interstitial H near the interface of SiO2 on GaN(1-100) (0.1 Å into the amorphous SiO2 from interface 1, bonded to 1 O at charge +1, bonded to 1 Si at charge -1) was studied in DFT-HSE06 (remark: one site in one model; shallow levels aren't counted; its depth differs with its charge), where its lowest-energy charge state with the Fermi level at the GaN valence band edge equals 1 e and its stable charge q at the GaN conduction-band edge Fermi level position equals -1 e.

a freestanding polar orthorhombic (Pmn2_1) HfO₂ (011) slab with 5 cation layers (indexed on a 3.4 × 5.1 × 3.8 Å cell, 1 HF adsorbed on each face per 43 Å² cell, faces labelled by the as-cut polarization) was studied in r²SCAN+rVV10 (remark: not checked against measurements; the film left that phase as it relaxed, and what it became depends on the search), where its layer-averaged cation Bader charge (cation layer 1, numbered from the positive face of the polarisation) equals 2.66 e, its layer-averaged cation Bader charge (cation layer 2, numbered from the positive face of the polarisation) equals 2.66 e, its layer-averaged cation Bader charge (cation layer 3, numbered from the positive face of the polarisation) equals 2.66 e, its layer-averaged cation Bader charge (cation layer 4, numbered from the positive face of the polarisation) equals 2.66 e and its layer-averaged cation Bader charge (cation layer 5, numbered from the positive face of the polarisation) equals 2.66 e.

Tc on Si's site in zinc-blende SiGe (space group F-43m) (an ordered alloy, charge 0, spin 1/2, about D2d symmetry) was studied in r²SCAN on HSE06 geometries, where its total net spin on germanium atoms equals -0.09 electrons, its total net spin on silicon atoms equals 0.09 electrons and its total net spin on technetium atoms equals 1.00 electrons.

Within HSE06 ΔSCF on r²SCAN+rVV10 geometries, a surface In atom (bonded to 5 O; 1.5 Å below the adsorbate-free surface's top heavy atom) beside the adsorbed product of the step O-ZnEt* + H2O → O-Zn(OH)* + C2H6 (earlier: ZnEt2 binds at O-H and loses Et as C2H6) on hydroxylated bixbyite In2O3(111), with 3.4 bridging OH per nm² (coverage 0.56 per nm²) (remark: its lab check passed, but had no case like this; its calibration, in a metal, may not carry over; the product may have lower forms) is found to have an In 3d5/2 core-level binding energy (CLBE, from the surface's pre-adsorption vacuum level, aligned to one measured peak) of 448.83 eV.

A C atom (in C2H6N; bonded to 3 H and N; C-N 1.46 Å; one of 3 alike) of the adsorbed product of the step Hf(NMe2)3* → Hf(NMe2)2* + NMe2* (earlier: Hf(NMe2)4 dissociates at its bond to NMe2) on bare TiN(100) (coverage 0.86 per nm²) was studied in RPBE ΔSCF on r²SCAN+rVV10 geometries (remark: not checked against measurements; the program warned about the relaxation's electronic state; the product may have lower forms), where its core-level C 1s binding-energy shift (relative to C bonded to 3 H and N in gaseous Hf(NMe2)4, a mean over 8 such atoms, after adding the adsorbate-free surface's work function) equals -2.46 eV.

Within r²SCAN ΔSCF on r²SCAN+rVV10 geometries, a C atom (in C2H5S; bonded to 2 H, C and S) of reacted EtSH (split into C2H5S (on Zn) and H2O (with OH from the slab, with no bond to the surface)) on hydroxylated wurtzite ZnO(10-10), with 3.0 terminal OH, 3.0 bridging OH and 3.0 H2O per nm² (coverage 0.75 per nm²) (remark: not checked against measurements; other products may be lower) is found to have a ΔEB(C 1s) vs. C bonded to 2 H, C and S in the free CH3CH2SH molecule of -1.83 eV, an initial-state part of the C 1s shift (relative to C bonded to 2 H, C and S in gaseous EtSH) of -0.44 eV and a final-state (screening) part of the C 1s shift (relative to C bonded to 2 H, C and S in gaseous EtSH) of -1.39 eV.

A pair made of a nitrogen substitutional on oxygen and a nitrogen substitutional on oxygen in hexagonal lanthanum oxide (charge +1, spin 1/2, on the O site with 6 La at a mean 2.73 Å and the O site with 4 La at a mean 2.39 Å, about Cs symmetry, nucleus: N with 1 N at 1.36 Å and 3 La at 2.34 to 2.50 Å, part of the defect, 1.36 Å from the atom with the most spin) was studied in DFT-HSE06 (remark: this charge is never the stable one), where its integrated p spin density inside the atomic PAW sphere equals 0.233 electrons.

A platinum substitutional on gallium in indium gallium zinc oxide (space group R3m) (ordered supercell, defect charge -1, Pt displaced from the lattice site after relaxation, defect density 1e20 cm^-3, excluding scattering by free carriers) was studied in r²SCAN + T-matrix and Boltzmann transport (remark: this method missed its lab check on dopants that give free carriers; the real, disordered material conducts heat much less well), where its average phonon-defect relaxation rate 1/τ at 0.5 THz, mass mismatch only equals 0.020 ns⁻¹, its average phonon-defect relaxation rate 1/τ at 1 THz, mass mismatch only equals 0.36 ns⁻¹, its average phonon-defect relaxation rate 1/τ at 1.5 THz, mass mismatch only equals 2.6 ns⁻¹, its average phonon-defect relaxation rate 1/τ at 2 THz, mass mismatch only equals 9.2 ns⁻¹, its average phonon-defect relaxation rate 1/τ at 3 THz, mass mismatch only equals 19 ns⁻¹ and its average phonon-defect relaxation rate 1/τ at 4 THz, mass mismatch only equals 43 ns⁻¹.

8-formula-unit perovskite SrZrO₃ cell containing 2 K substituted for Sr and 1 vacant O site (0 K clamped monodomain response, lowest-energy atomic arrangement found, zero-stress geometry in Pm, axes apc ≤ bpc ≤ cpc) was studied in DFT (LDA) (remark: the same calculation in r2SCAN+rVV10 missed its lab check; the cell is polar, so this may be a frozen ferroelectric's response), where its orientationally averaged static dielectric constant equals 31.1, its total (electronic + ionic) dielectric constant along a equals 32.3, its static dielectric constant along b equals 30.8 and its static permittivity parallel to the c axis equals 30.2.

the ALD surface step N₂H₄* + Cl* → NH₂NH* + HCl* on Ru(0001) with 5.9 nm⁻² of preadsorbed Cl (surface cell area 1.02 nm²) was studied in optB88-vdW//rev-vdW-DF2 (remark: not checked against measurements), where its ΔEr (each adsorbed species calculated separately) equals 1.00 eV.

Ta(CH₃O)₂(NH₂)* dissociation into Ta(CH₃O)(NH₂)* + CH₃O* on the nitrogen-terminated (101̄1) surface of ε-TaN was studied in rev-vdW-DF2 (remark: this method puts whole depositions too far uphill), where its ΔEr (each adsorbed species calculated separately) equals -0.38 eV.

Within ωB97M-V//r²SCAN+rVV10, the ligand transfer F* + AlCl(CH3)2 → Cl* + AlF(CH3)2, which hands Cl to a top Al atom (originally bonded to 5 F) on five-coordinate site of α-AlF₃(011̄2) (1.92 nm² surface cell) (remark: not checked against measurements) is found to have an adsorption energy before reaction (negative if bound) of -2.17 eV.

the reaction Al(CH3CH(CH2)CH3)2F* → Al(CH3CH(CH2)CH3)F* + CH3CH(CH2)CH3* on Al-terminated NiAl(100) was studied in harmonic transition-state theory on RPBE//rev-vdW-DF2 (remark: the barrier may be far too high, as the top wasn't joined to the reactant; no saddle, as the path falls straight to the products), where its log10 k_fwd (s⁻¹) at 200 °C equals 10.3, its log10 k_fwd (s⁻¹) at 300 °C equals 10.6, its log10 k_fwd (s⁻¹) at 400 °C equals 10.9, its log10 of the backward rate constant in site⁻¹ s⁻¹ at 300 °C and unit coverages equals 4.3 and its log10 of the fraction of gas-phase collisions with the surface that lead to reaction at 300 °C equals -0.2.

gaseous LaH(OiPr)2 (name: hydridodiisopropoxolanthanum) was studied in ωB97M-V without VV10//ωB97X-D3(BJ), where its dipole moment equals 4.44 D.

The recoil ejection of F from the surface of amorphous Al₂O₃ bearing F, in a rearranged configuration (outward normal impulse on the fluorine atom, bound to the surface via 2 aluminum neighbors and recessed 1.58 Å from the highest atom, recoil energy 9.44 eV, one trajectory in a 1.11 nm² cell at 0 K) was studied in r²SCAN molecular dynamics (remark: a learned potential made the glass), where its kinetic energy of F along the surface normal at t = 5.63 fs equals 8.18 eV, its kinetic energy of F along the surface normal at t = 11.9 fs equals 6.12 eV, its kinetic energy of F along the surface normal at t = 17.93 fs equals 4.61 eV, its kinetic energy of F along the surface normal at t = 26.36 fs equals 3.23 eV, its kinetic energy of F along the surface normal at t = 36.29 fs equals 2.30 eV and its kinetic energy of F along the surface normal at t = 47.66 fs equals 1.76 eV.

Within DFT-r2SCAN, Ru interface diffusion at the Mo(110) ∥ TiN(111) CSL interface (Ti termination) (14:13 coincidence cell, rotation angle 0.8°, TiN strained by 0.2% and -2.7%) (remark: this method missed its lab check; an idealized interface; may depend on the cell's width) is found to have a migration activation energy Em of interstitial(cy) Ru parallel to [1̄11] of 1.39 eV and a migration activation energy Em of interstitial(cy) Ru parallel to [11̄2] of 1.39 eV.

Within HSE06 on r²SCAN+rVV10 geometries, layered hexagonal (held flat) Al0.67Sc0.33N with Si on 2.08% of the cation sites and C on 2.08% of the anion sites (stress-free, one quasi-random Al31Sc16SiCN47 cell) (remark: not checked against measurements) is found to have a valence band edge relative to the wurtzite VBM, with levels aligned at the anions of 0.82 eV and a CBM offset from the wurtzite phase with alignment at the anions of -0.34 eV.

Within DFT-r2SCAN, a Ga atom (bonded to 4 O; to 5 O without the defect; 2.37 Å from the defect) at an O vacancy holding one H (charge +1; as H on metal; the missing O was bonded to 2 In and 2 Ga; nearest metals Ga at 1.9 Å, Ga at 2.4 Å, In at 2.4 Å, In at 2.8 Å and In at 3.4 Å) in a-In–Ga–Zn–O with cation ratio In:Ga:Zn = 2:3:1 (remark: not checked against measurements; a learned potential made the glass; without the cell's charged background, about 0.2 eV higher per unit of positive charge; with the core hole its sign may differ) is found to have an initial-state Ga 1s binding energy relative to the average for gallium in the defect-free film of 0.31 eV and an initial-state Ga 1s core-level binding energy shift relative to the same atom in the defect-free structure of -0.09 eV.

Within r²SCAN+rVV10, a cluster of 6 Bi atoms on the clean β-Si₃N₄(0001) surface (lowest-energy isomer identified, without surface reaction) (remark: this method missed its lab check; a larger cell may hold a lower, longer shape; the surface is metastable, as it has a lower form) is found to have an energy released per atom when isolated adatoms aggregate into the cluster (positive if exothermic) of 0.77 eV, an E_detach (one atom to an isolated adatom) of 1.40 eV, a binding energy per atom relative to free atoms (positive = bound) of 3.60 eV, a dissociation energy into adsorbed 4-atom and 2-atom clusters of 0.42 eV and a dissociation energy into adsorbed 3-atom and 3-atom clusters of 0.13 eV.

an O dangling bond (backed by one Si) near the interface of amorphous SiO2 on monolayer MoS2 (0.5 Å into the amorphous SiO2 from interface 1) was studied in TASK (remark: one site in one model; a metastable level in HSE06; includes a wider rearrangement of the stack; the same calculation in HSE06 missed its lab check), where its (+1/0) charge transition level above the VBM of monolayer MoS₂ equals 0.62 eV and its (0/-1) charge transition level above the VBM of monolayer MoS₂ equals 0.30 eV.

Within r²SCAN molecular dynamics, one impact of a neutral 25 eV Ne atom on Mo(110) without adsorbates (incident at 90° to the surface plane, undeflected path 0.87 and 0.84 Å from Mo atoms at the top and 2.1 Å below it, respectively, target temperature 0 K, depth increasing inward from the highest host atom) (remark: one trajectory, not a mean) is found to have a total kinetic energy of the slab atoms after 280.5 fs of 2.97 eV.

Within r²SCAN+rVV10, the band of the Ge-H stretch of GeH bonded to three Ge (one mode per cell) at the reacting site before the step S-H* + MoO2Cl2 → S-MoO2Cl* + HCl on Ge(100)-2×1 saturated with one SH and one H per dimer (SH groups aligned on one side of the row) (cell area 1.3 nm²) is found to have a band position (harmonic approximation) of 2056 1/cm, an anharmonic wavenumber ν̃_anh (Morse approximation) of 1974 1/cm and an ω_harm (D in place of H) of 1464 1/cm.

Within r²SCAN on HSE06 geometries, a pair made of a silicon substitutional on gallium and a calcium substitutional on gallium in β-gallium oxide (charge +1, spin 1/2, on the Ga site with 4 O at a mean 1.84 Å and the Ga site with 6 O at a mean 2.00 Å, about C1 symmetry, nucleus: Ga with 4 O at 1.81 to 1.91 Å, 1.91 Å from the atom with the most spin) (remark: the isotropic part lacks core polarization; in a test radical the isotropic part was over 25% off the all-electron value) is found to have an A_iso(⁶⁹Ga) of -75.3 MHz and an anisotropic part (A∥ − a_iso)/2 of the ⁶⁹Ga hyperfine interaction of 1.37 MHz.

a V_O–2H complex near the HfO₂/Si(001) interface (2.7 Å from the upper (001) face of Si, interface 1, into amorphous HfO₂) was studied in DFT-r2SCAN (remark: one site in one model; shallow levels aren't counted), where its q(EF = E_VBM), Si equals 2 e and its stable defect charge at the n-type limit of the Si gap (EF = E_CBM) equals 0.00 e.